Computed values

crystal; space group; system; method; remark; result
Ge₃Si₃N₈; Cc, No. 9; neutral silicon vacancy (site 1 of 3), 28-atom cell; LAK; -; "net spin moment of the cell 4 μB; largest spin moment on one atom 0.742 μB"
haydeeite (MgH₆Cu₃O₆Cl₂); -; neutral magnesium antisite on the copper site, 36-atom cell; GGA-PBEsol; -; "net spin moment of the cell 5 μB; largest spin moment on one atom 0.633 μB"
Mg₃VO₄; Pm3̄m, No. 221; neutral vanadium vacancy, 32-atom cell; HLE17; doubtful: the moment doesn't fit the electron count, so bands are partly filled on this k-mesh; "net spin moment of the cell 1.47 μB; largest spin moment on one atom 2.536 μB"
PdFeCl₄; I4̄, No. 82; neutral chlorine vacancy, 24-atom cell; r²SCAN; -; "net spin moment of the cell 17 μB; largest spin moment on one atom 3.722 μB"
double perovskite Ca₂OsInO₆; -; gallium dopant on an indium site, 1 in 4; GGA-PBEsol; not the ground state; "net spin moment of the cell 12 μB; largest spin moment on one atom 1.499 μB"
K3CrO8; I-42m; neutral Li interstitial, 24-atom cell; PBEsol+SOC; -; "net spin moment of the cell 3 μB; largest spin moment on one atom 1.904 μB; largest orbital moment on one atom, in size 0.035 μB"
Li₄CuNBr₂; Immm, No. 71; tellurium dopant on a bromine site, 1 in 10; HLE16; -; "net spin moment of the cell 0.997 μB; largest spin moment on one atom 0.168 μB"
Al6P4AsSb; Pm; neutral As interstitial, 48-atom cell; LDA; doubtful; "net spin moment of the cell 0.007 μB; largest spin moment on one atom 0.001 μB"
Hf₂TiS₅Se; -; antimony dopant on a hafnium site (next to 6 S) in a sheet, 16.7% Sb; HSE; doubtful; net spin moment of the cell 1 μB
CsNaC₂; Pbcm, No. 57; neutral sodium vacancy, 32-atom cell; r²SCAN; -; "net spin moment of the cell 1 μB; largest spin moment on one atom 0.041 μB"
In₄P₃As; P3m1, No. 156; tin dopant on an indium site (site 4 of 8), 1 in 24; r²SCAN0; doubtful: the k-mesh, or the interpolation on it, may be too coarse; "net spin moment of the cell 0.000 μB; largest spin moment on one atom 0.000 μB"
orthorhombic Cu2GeSe3; Imm2; Co substituting for Cu, 25% Co; HSE; -; "net spin moment of the cell 2.521 μB; largest spin moment on one atom 2.390 μB"
YCuF₆; R3̄, No. 148; neutral yttrium antisite on the copper site, 32-atom cell; PBEsol+U; -; "net spin moment of the cell 6 μB; largest spin moment on one atom 1.147 μB"
CsScS₂; R3m, No. 160; neutral sulfur vacancy (site 2 of 2), 28-atom cell; r²SCAN+rVV10; doubtful: the moment doesn't fit the electron count, so bands are partly filled on this k-mesh; "net spin moment of the cell 1.069 μB; largest spin moment on one atom 0.079 μB"
CdHgTe₂; P3m1, No. 156; thallium dopant on a mercury site, 1 in 9; r²SCAN; doubtful; "net spin moment of the cell 0.500 μB; largest spin moment on one atom 0.086 μB"
Ga4AlP2Sb3; Cm; Se substituting for P (next to 1 Al and 3 Ga), 1 in 6; r²SCAN; doubtful; "net spin moment of the cell 0.375 μB; largest spin moment on one atom 0.035 μB"